Simulation summary

| compound | space group | case | theory | remark | {001} Wulff area fraction [%] |
|---|---|---|---|---|---|
| tetragonal PbGe₃ | P-4m2, No. 115 | - | r2SCAN+rVV10 | with most of the surface rearranged | 0.5 |
| tetragonal palladium sulfide | - | - | r2SCAN+rVV10 | - | 0.0 |
| tetragonal PbSi₃ | P-4m2, No. 115 | face: (0 0 1) | r2SCAN | with most of the surface rearranged | 4.2 |
| tetragonal In₂SbAs | I-42d, No. 122 | - | r2SCAN+rVV10 | - | 1.4 |
| tetragonal V₇In | I4/mmm, No. 139 | face: (0 0 1) | PBEsol | - | 18.9 |
| tetragonal Cu₂SeCl | I-42d, No. 122 | - | r2SCAN | with most of the surface rearranged | 0.0 |
| BaCu8P4 | I4/m | - | r2SCAN | - | 0.8 |
| tetragonal Na₄USe₅ | I4/m, No. 87 | - | r2SCAN | - | 29 |